Pt on Si's site in 4H-SiC (P63mc) (4H polytype, charge -2, spin 1, on the hexagonal site of Si, about C3v symmetry, nucleus: C with 4 Si at 1.87 to 1.90 Å, 4.78 Å from the atom with the most spin, mean of 6 alike) was studied in DD-PBE0 on HSE06 geometries (remark: the ground state is unsure), where its isotropic ¹³C hyperfine coupling a equals 9.68 MHz, its axial ¹³C hyperfine coupling b (A∥ = a + 2b) equals 1.47 MHz and its net spin on the atom (in its Voronoi cell) equals 0.027 electrons.